DFT results

Within DFT (r2SCAN), MgHfSiO5 (C2/c, #15) (remark: without LO-TO splitting) is found to have an ω_max(Γ) of 1000 cm^-1.
Within DFT (PBEsol), Mo2CSi (Pmn2_1, #31) is found to have a density of states within about 0.2 eV of the Fermi energy of 0.587 states/eV per atom, a VRH shear modulus G of 120.1 GPa, a Hill-averaged Young's modulus of 308.0 GPa, an isotropic Poisson ratio (VRH) of 0.282, a polycrystalline longitudinal elastic wave velocity v_l of 7.202 km/s and a polycrystalline transverse sound velocity of 3.969 km/s.
Within WC, CdHgSe2 (P4/mmm, #123) is found to have a ΔE_f of -0.37 eV/atom.
Within hybrid DFT (HSE06), Hf3Mo (Immm) is found to have an atomic volume of 20.6 A^3/atom.